Stillinger-Weber (force field) run on CdHg₅SSe₅ (P3m1) finished: lowest optical-branch frequency at the BZ center (negative for an imaginary mode) = 23.94 cm⁻¹
DFT (PBEsol) run on CaNi₂GeSi (P4/nmm) finished: density of states within about 0.2 eV of the Fermi energy = 0.525 states/eV per atom, isotropic shear modulus μ (Hill approximation) = 46.83 GPa, aggregate Young's modulus Y (VRH) = 123.8 GPa, elastic constant C11 = 184.4 GPa, elastic constant C13 = 94.86 GPa, elastic constant C33 = 173.3 GPa
MACE-MPA-0 (machine-learned potential) run on Hf2ZrNi4Si4 (Immm), +2% uniaxial strain along [001] finished: strain energy = 5.343 meV per atom, σ (uniaxial, tension positive) = 5.916 GPa
hybrid DFT (HSE06) run on ordered NaLiMg₀.₅Zn₀.₅Te₂ (Cm) finished: calculated band-gap energy = 2.04 eV